Within WC, HfRh4In2Si (space group P4/mmm) is found to have a density of electronic states g(E) within roughly 0.2 eV on either side of the Fermi level of 0.482 states/eV per atom.